Computed values

HSE06 run on Na3Cl2I(10-10) slab (space group P-3m1), film thickness 11.0 Å finished: computed bandgap = 4.11 eV
PBE+D3(BJ) run on Sb2SeSTe (space group Pm) finished: volumetric mass density = 5.946 g cm⁻³, mean NN distance = 2.839 angstrom, lattice parameter a = 7.015 angstrom, lattice parameter b = 4.056 angstrom, cell length c = 9.736 angstrom, β (conventional cell) = 103.6 °